DFT results

indium gallium zinc oxide (InGaZnO₄) [P2/m], nearest-neighbor Mg_Zn–W_In pair, Ga and Zn ordered in rows, charge +3, on the In site with 6 O at 2.15 to 2.21 Å, atom: Mg with 5 O at 1.95 to 2.12 Å, part of the defect by HSE06 ΔSCF on r2SCAN geometries (remark: such values missed their lab check, which had only other elements; the frozen core may make Mg's shifts 10 to 20% too large) → Mg 2p core-level binding energy shift relative to substitutional Mg on the Zn site in charge state 0 0.93 eV
alpha-quartz SiO2 [P3221], N on O's site next to S on O's site, charge 0, C1 symmetry, atom: the defect's N, with 2 Si as neighbours by HSE06 at r2SCAN's lattice → ωE (stiffest axis, all other atoms clamped) 1011 cm⁻¹
monoclinic HfO₂, Ir_Hf center, ground-state configuration in each charge state by HSE06 (remark: not checked against measurements) → V_rel (q = -1, EF = VBM) 0.7 Å³, relaxation volume in charge state -1 with the Fermi level at the conduction band minimum 0.6 Å³, formation energy shift per percent of tensile biaxial (001) strain, q = -1, at EF = EV 22 meV/%, first derivative of the defect formation energy with respect to tensile strain, [100] uniaxial stress, q = -1, Fermi level pinned at the top of the valence band -51 meV/%
fluorine at the Σ7 (321)[1̄11] symmetric tilt grain boundary in body-centered cubic molybdenum, areal solute density 1/0.93 nm⁻² by PBEsol (remark: only its sign in r2SCAN was checked against measurements) → free-surface minus interface segregation energy per solute atom (Rice-Wang, negative = embrittling), with the solute at its as-cleaved surface site -3.31 eV
the reaction Ru(acac)(CO)* → Ru(CO)* + acac* on Ru(10-11), acac: acetylacetonate by harmonic transition-state theory on rev-vdW-DF2 (remark: this method missed its lab check on barriers; the barrier may be too low, as DFT didn't follow the whole path) → decadic logarithm of the forward rate coefficient in s⁻¹ at 200 °C 3.9, decadic logarithm of the forward rate coefficient in s⁻¹ at 300 °C 5.6, decadic logarithm of the forward rate coefficient in s⁻¹ at 400 °C 6.7, log10 of the reverse rate constant in s⁻¹ at 300 °C, per site at unit coverages 4.6